compound & space group & case & method & remark & result & expt. \\
\hline
(111) α-Sn surface & Fd-3m, #227 & 11.3 Å film, hydrogen-capped & PBEsol+D3 & doubtful: the gap is so narrow that the bands may be crossed or inverted & calculated bandgap energy 0.12 eV & bulk Sn (α, Fd-3m): band gap = 0.0 eV (300 K) \\
Ag$_{2}$Al$_{6}$NiPt & Cm, #8 & - & LDA & - & electronic density of states near the Fermi level (within about 0.4 eV) 0.204 states/eV per atom & - \\
CuRh$_{2}$S$_{4}$ & I4$_{1}$/amd, #141 & neutral Cu-site vacancy (VCu), 28-atom cell, from the pure elements & SevenNet-0 (machine-learned potential) & - & E$_{form}$ 0.61 eV & - \\
(11-20) CuPt-ordered AsIn$_{2}$Sb surface & - & 6.7 Å film & PBE & - & ionization potential 4.63 eV & - \\
(100) GaSe$_{2}$Tl surface & I4/mcm, #140 & 15.6 Å film & LDA & - & average nearest-neighbor distance 2.603 angstrom; distance between the top and bottom atomic planes of the slab 14.26 angstrom; shortest interatomic contact 2.390 angstrom & - \\
(001) scheelite-type O$_{4}$PbW surface & - & 9.2 Å film & PBE & - & electron affinity (EA) 3.93 eV & - \\
Al$_{2}$Si$_{2}$Sr & P-3m1, #164 & In incorporated on the Si sublattice (InSi), 1 in 12 & PBEsol & - & ΔE$_{sub}$ 1.06 eV & - \\
(010) NbO$_{5}$Ta surface & Cm, #8 & 5.8 Å film & PBE & - & electron affinity (EA) 3.73 eV & - \\
Pt$_{2}$SSe$_{3}$ & Cm, #8 & neutral antisite S on the Pt sublattice (SPt) (next to 2 S and 4 Se), 36-atom cell, from the pure elements & PBEsol & doubtful: it includes the strain energy of another functional's geometry & E$_{form}$ 1.70 eV & - \\
Bi$_{2}$Sb$_{2}$SeTe$_{5}$ & P1, #1 & - & LDA & - & V/N 30.8 A^3/atom & - \\
CNTi$_{2}$ & P4/mmm, #123 & neutral N-site vacancy (VN), 32-atom cell, from the pure elements & LDA & doubtful: it includes the strain energy of another functional's geometry & E$_{form}$ 3.36 eV & - \\
Ge$_{4}$SeSn$_{3}$Te$_{6}$ & Cm, #8 & Al incorporated on the Ge sublattice (AlGe) (site 1 of 4), 1 in 12 & AM05 & doubtful: it includes the strain energy of another functional's geometry & ΔE$_{sub}$ 0.05 eV & - \\
(100) Ge$_{2}$Ni$_{2}$Sr surface & I4/mmm, #139 & 8.4 Å film & PET-OMat-S (machine-learned potential) & - & surface energy per unit area 0.92 J m⁻² & - \\
NbAs & I41md & (110) surface, 7.3 Å film & PBEsol & - & average nearest-neighbor distance 2.534 angstrom; distance between the top and bottom atomic planes of the slab 6.336 angstrom; shortest interatomic contact 2.462 angstrom & - \\
C$_{3}$NbTa$_{2}$ & P-3m1, #164 & neutral antisite Nb on the Ta sublattice (NbTa), 24-atom cell & PBEsol & - & electronic density of states near the Fermi level (within about 0.4 eV) 0.323 states/eV per atom & - \\
Mo$_{2}$W$_{5}$ & C2/m, #12 & - & EAM (force field) & - & V/N 15.9 A^3/atom & - \\